Co2Ir4MoTa [Pm, no. 6], superlattice period 1 + 1; DFT-PBEsol; electronic density of states near the Fermi level (within about 0.4 eV): 0.683 states/eV per atom
ordered Zr0.5Ti0.5Te0.25S0.25Se1.5 [Pm, no. 6], superlattice period 1 + 1; r²SCAN+D3(BJ); electronic density of states near the Fermi level (within about 0.4 eV): 0.338 states/eV per atom
ordered Hf0.5Zr0.5C [P63/mmc, no. 194]; vdW-DF; electronic density of states near the Fermi level (within about 0.4 eV): 0.180 states/eV per atom
GaPdNiSrSi [P4/nmm, no. 129], superlattice period 1 + 1; WC; electronic density of states near the Fermi level (within about 0.4 eV): 0.569 states/eV per atom